| crystal | space group | system | theory | remark | result |
|---|---|---|---|---|---|
| Ag₃Ni₄Co | Cmmm | - | DFT-r2SCAN | - | volume per atom 13.1 Å³ per atom |
| NbZrHfSb | I4/mmm | fixed ZrTiNbSb cell | DFT-r2SCAN | - | DOS near EF (about ±0.2 eV) 0.532 states/eV per atom |
| Cd₅ZnSe₃Te₃ | Pm | - | SevenNet-0 (machine-learned potential) | - | Hill-averaged shear modulus GH 11.48 GPa; aggregate Young's modulus Y (VRH) 31.36 GPa; isotropic Poisson ratio (VRH) 0.365; vL (polycrystal) 3.161 km/s; isotropic aggregate VS 1.457 km/s; θD from elastic constants 154.1 K |
| FeCaAs₂O₆ | R3 | - | DFT-r2SCAN | - | calculated density 3.940 g/cm3; average nearest-neighbour interatomic distance 1.852 Å; unit-cell parameter a 5.595 Å; c 15.94 Å; mean bond length between the As site and its 6 nearest neighbours 2.283 Å |
| SnHf₂S₄Se₂ | P3m1 | ε_biax = -0.75% in the (0001) plane | HSE06+D3(BJ) | - | computed band gap 1.21 eV |
| AgDyLa₂ | I4/mmm | - | DFT-PBEsol | - | net magnetization 1.18 Bohr magnetons per atom |
| Co3Cu | P-6m2 | - | DFT-PBEsol | - | unit-cell parameter a 2.461 Å; c 8.079 Å; calculated density 9.418 g/cm3; average nearest-neighbour interatomic distance 2.425 Å; shortest Cu–X distance (X in the first shell) 2.461 Å; longest Cu–X distance (X = first-shell neighbor) 2.526 Å |
| MnH₁₂TeO₉ | R3 | P = 3 GPa | PBEsol+U | - | me* 1.68 m0 |
| HgZn2S2Se | P3m1 | - | MACE-MPA-0 (machine-learned potential) | without LO-TO splitting | top zone-centre optical mode 296 cm⁻¹ |
| Al₉NiRu₂Mo₄ | P4mm | fixed Ti₄Ru₂NiAl₉ cell | BEEF-vdW | - | DOS near EF (about ±0.4 eV) 0.918 states/eV per atom |
| Pb₂Sr₃Ba₃SbGe₃ | C2 | ε_biax = +1% in the (010) plane | WC | - | DOS near EF (about ±0.4 eV) 0.518 states/eV per atom |
| MoNbSi₃C₅ | R3m | - | vdW-DF2 | - | computed band gap 0.00 eV |
| Nb3Ru | Pm-3n | -1% uniaxial strain along [111] | PET-OMAD-S (machine-learned potential) | - | volume per atom 16.6 Å³ per atom |
| ordered Si₀.₅Ge₀.₃Sn₀.₂ | Cm | - | DFT-r2SCAN | - | unit-cell parameter a 13.42 Å; b-axis length 4.039 Å; c 9.902 Å; calculated density 4.232 g/cm3; average nearest-neighbour interatomic distance 2.425 Å; cell angle beta (conventional cell) 119.4 degrees |
| HfAlLaO₅ | C2/c | - | MACE-MPA-0 (machine-learned potential) | - | softest optical mode frequency at q = 0 (negative if unstable) 53.08 cm⁻¹ |
| SiH₄ | C2/c | - | rev-vdW-DF2 | - | absorption edge at α = 10 μm⁻¹ 6.615 eV; spectral reflectance at 589 nm 6.427 %; index of refraction at 589 nm 1.679; extinction coefficient at 589 nm 0.000; index of refraction at 193 nm 2.498; extinction coefficient at 193 nm 0.045 |